Simulation summary

With DFT-r2SCAN, we obtain for trigonal Pb2HgZn3O6 (P3m1, No. 156) a lowest optical phonon at the zone centre (negative if imaginary) of -33.88 cm⁻¹.